DFT results

Compound; Symmetry; Method; Result
RbHg2F8; P-1; r²SCAN; enthalpy of formation -1.54 eV/atom
In7Te10; R32, No. 155; r2SCAN+rVV10; "shear modulus 12.1 GPa; elastic modulus (E) 30.3 GPa; Poisson's ratio σ 0.25; ρ 5.59 g/cm3; bulk modulus (K) 19.8 GPa; universal anisotropy 0.18"
NbVS4; Pm; r2SCAN+rVV10; "energy above hull (E_hull) 39 meV/atom; crystal binding energy relative to isolated atoms 5.13 eV/atom; ρ 4.01 g/cm3"
inverse trirutile Mn2TeO6; P42/mnm, No. 136; r2SCAN+U shifted to the HSE06 gap; "ordinary index no at 589 nm (E ⊥ c) 2.72; real part of the refractive index for E ∥ c at 589 nm 2.75"